First-principles data

Formula & Space group & Case & Method & Remark & A_iso(⁶⁹Ga) [MHz] & Ga-69 dipolar hyperfine constant A_dip (A∥ = A_iso + 2A_dip) [MHz] \\
\hline
wurtzite GaN & P63mc & In on Ga's site next to Mn on Ga's site, charge 0, spin 2, about Cs symmetry, nucleus: Ga with 4 N at 1.94 to 1.96 Å, 3.13 Å from the atom with the most spin, mean of 2 alike & HSE06 & the isotropic part lacks core polarization & 10.0 & 0.73 \\
monoclinic Ga2O3 & - & Rh substitutional on Ga, charge +1, spin 1/2, on the Ga site with 6 O at a mean 2.00 Å, about Cs symmetry, nucleus: Ga with 4 O at 1.82 to 1.90 Å, 3.34 Å from the atom with the most spin & HSE06 & the isotropic part lacks core polarization & 16.1 & 2.74 \\
zinc blende GaAs & - & H at an interstitial site complexed with a Sn substitutional on Ga, charge +1, spin 1/2, about C3v symmetry, nucleus: Ga with 4 As at 2.45 to 2.47 Å, 4.09 Å from the atom with the most spin, mean of 3 alike & HSE06 & this charge is never the stable one; the isotropic part lacks core polarization & 23.0 & 5.70 \\
zinc blende GaP & - & Li substitutional on Ga, charge -1, spin 1/2, about C3v symmetry, nucleus: Ga with 4 P at 2.34 to 2.38 Å, 2.34 Å from the atom with the most spin, mean of 3 alike & r²SCAN on HSE06 geometries & the isotropic part lacks core polarization; in a test radical the isotropic part was over 25% off the all-electron value & -39.9 & 2.07 \\
4H-SiC & - & Ga substitutional on Si complexed with a Ga substitutional on Si, 4H polytype, charge -1, spin 1/2, on the hexagonal site of Si and the hexagonal site of Si, about Cs symmetry, nucleus: Ga with 4 C at 1.98 to 2.03 Å, part of the defect, 2.01 Å from the atom with the most spin, mean of 2 alike & r²SCAN on HSE06 geometries & the isotropic part lacks core polarization; in a test radical the isotropic part was over 25% off the all-electron value & -99.1 & 21.0 \\